First-principles data

crystal; space group; system; functional; γ_surf [J/m^2]
HgPb26; Fm-3m; (211) surface; r²SCAN; 0.32
Cu2InAlTe4; I-4; (100) surface; r²SCAN+rVV10; 0.74